| crystal | space group | case | functional | remark | result |
|---|---|---|---|---|---|
| hafnium orthosilicate | I4_1/amd, tetragonal | Ge on the Hf site (Ge_{Hf}) | DD-RSH-CAM | a further charge may be stable | lowest value of q among the stable charge states -2 e |
| AlCl3 on Cl-functionalized α-cristobalite SiO2(101) (4.9 Cl per nm²) | - | adsorbed as the whole molecule, 0.61 per square nanometre | RPA+rSE@PBEsol//r2SCAN+rVV10 | not checked against measurements; counts from the monomer, though the vapour can be largely dimers | energy of adsorption, negative when adsorption is favorable -0.59 eV |
| Ru(0001), with a quarter layer of O in hcp hollows (2×2), after adsorbing 15.9 Cl per nm² | - | 1.01 nm² cell | r2SCAN+rVV10 | a rebuilt layer, which a real surface needn't reach; from a provisional projection | mean Ru–Ru back-bond ICOHP before modification (intact bonds, lifted surface Ru bonded to 6 added Cl) -1.40 eV; avg. ICOHP, intact back bonds to Ru (modified surface, lifted surface Ru bonded to 6 added Cl) -0.92 eV |
| mitrofanovite Pt3Te4 | R-3m, rhombohedral | geometry optimized at the r²SCAN level | r2SCAN + spin-orbit coupling + Boltzmann transport with a constant mean free path | the same calculation in r2SCAN missed its lab check; without dispersion, so weakly bound layers or chains may lie too far apart; so anisotropic that a polycrystal's value can lie far from the mean | normal Hall coefficient at 295 K (low field along a, negative for n-type conduction) 4.08 ×10⁻¹⁰ m³/C; RH (ordinary, B → 0, B ∥ c, T = 295 K, negative if electron-like) 4.54 ×10⁻¹⁰ m³/C; ordinary RH at 295 K (low-field limit, directional average, negative if electron-like) 4.24 ×10⁻¹⁰ m³/C |
| gaseous PtCl4 | - | name: platinum tetrachloride | ωB97M-V//ωB97X-D3(BJ) | a ground state's spin is unsure | energy of the optimised, rearranged cation relative to the vertically ionised molecule -0.55 eV |
| monoclinic zirconium oxide | P2_1/c, monoclinic | Co on the Zr site (Co_{Zr}) | HSE06 | a further charge may be stable; this method missed its lab check | lowest value of q among the stable charge states -2 e |
| adsorbate-free Ir(111) | - | C atom (in C6H18N3Sn; bonded to 3 H and N; one of 6 alike) of reacted Sn(NMe2)4 (split into C6H18N3Sn (on Ir) and C2H6N (on Ir)), adsorbed at an areal density of 0.98/nm² | RPBE ΔSCF on r2SCAN+rVV10 geometries | not checked against measurements; other products may be lower | ΔBE(C 1s) relative to C bound to 3 H and N in TDMASn vapor after adding the pre-adsorption work function φ -0.26 eV |
| polar o-Hf0.5Zr0.5O2 with 18.8% of the cations replaced by Ti | - | stress-free, Hf13Zr13Ti6O64 SQS supercell, one configuration | r2SCAN | not checked against measurements | tr(ε∞)/3 5.16 |